Within r²SCAN+U, K2TiF5 (space group Pnma) is found to have a modulus of elasticity in shear of 19.7 GPa, an E of 50.7 GPa, a Poisson ratio (ν) of 0.29, a ρ of 3.02 g/cm³, a bulk modulus (K) of 39.3 GPa and a universal elastic anisotropy (AU) of 0.53.
Zr2FeAl3 (space group R-3m) was studied in r2SCAN, where its modulus of elasticity in shear equals 85.8 GPa, its E equals 209 GPa, its Poisson ratio (ν) equals 0.22, its ρ equals 5.20 g/cm³, its bulk modulus (K) equals 122 GPa and its universal elastic anisotropy (AU) equals 0.01.
Within r2SCAN, Nb2Co12P7 (space group P-6) is found to have a modulus of elasticity in shear of 111 GPa, an E of 288 GPa, a Poisson ratio (ν) of 0.30, a ρ of 7.85 g/cm³, a bulk modulus (K) of 240 GPa and a universal elastic anisotropy (AU) of 0.08.
Within r2SCAN, Sr2IrAu3Ga4 (space group P-4m2) is found to have a modulus of elasticity in shear of 24.5 GPa, an E of 66.9 GPa, a Poisson ratio (ν) of 0.36, a ρ of 10 g/cm³, a bulk modulus (K) of 80.8 GPa and a universal elastic anisotropy (AU) of 2.2.
VWSe4 (space group P-6m2) was studied in r²SCAN+rVV10, where its modulus of elasticity in shear equals 30.9 GPa, its E equals 76.1 GPa, its Poisson ratio (ν) equals 0.23, its ρ equals 7.40 g/cm³, its bulk modulus (K) equals 36.7 GPa and its universal elastic anisotropy (AU) equals 4.5.
Within r2SCAN, Mn3GaN (space group Pm-3m) is found to have a modulus of elasticity in shear of 66.6 GPa, an E of 165 GPa, a Poisson ratio (ν) of 0.24, a ρ of 6.48 g/cm³, a bulk modulus (K) of 106 GPa and a universal elastic anisotropy (AU) of 0.21.
Within r2SCAN, WRh3Ga2 (space group P4/mmm) is found to have a modulus of elasticity in shear of 103 GPa, an E of 270 GPa, a Poisson ratio (ν) of 0.32, a ρ of 12.6 g/cm³, a bulk modulus (K) of 243 GPa and a universal elastic anisotropy (AU) of 1.0.
Within r2SCAN, CuTiTe2 (space group P21/m) is found to have a modulus of elasticity in shear of 33.7 GPa, an E of 83.7 GPa, a Poisson ratio (ν) of 0.24, a ρ of 6.48 g/cm³, a bulk modulus (K) of 53.4 GPa and a universal elastic anisotropy (AU) of 0.16.
Cs2MoCl6 (space group Fm-3m) was studied in r²SCAN+U+rVV10, where its modulus of elasticity in shear equals 5.9 GPa, its E equals 15.8 GPa, its Poisson ratio (ν) equals 0.34, its ρ equals 3.60 g/cm³, its bulk modulus (K) equals 16.1 GPa and its universal elastic anisotropy (AU) equals 3.7.
Within r²SCAN+rVV10, Rb2AgRhCl6 (space group Fm-3m) is found to have a modulus of elasticity in shear of 17.1 GPa, an E of 45.0 GPa, a Poisson ratio (ν) of 0.32, a ρ of 3.99 g/cm³, a bulk modulus (K) of 40.8 GPa and a universal elastic anisotropy (AU) of 0.29.
Nb2Mn3Ge (space group P63/mmc) was studied in r2SCAN, where its modulus of elasticity in shear equals 101 GPa, its E equals 241 GPa, its Poisson ratio (ν) equals 0.19, its ρ equals 7.97 g/cm³, its bulk modulus (K) equals 128 GPa and its universal elastic anisotropy (AU) equals 0.03.
LaAg2Si2 (space group I4/mmm) was studied in r2SCAN, where its modulus of elasticity in shear equals 59.0 GPa, its E equals 147 GPa, its Poisson ratio (ν) equals 0.25, its ρ equals 6.90 g/cm³, its bulk modulus (K) equals 97.4 GPa and its universal elastic anisotropy (AU) equals 0.23.